Simulation summary

Y₂OsB₆ (Pbam), 189Os Mössbauer spectrum by r²SCAN -> Os IS (vs. 189Ir source) 0.06 mm/s, quadrupole coupling eQV_zz at the Os site 3.96 mm/s, main component Vzz of the EFG tensor at Os 5.56 ×10²¹ V/m², ηQ(Os) 0.88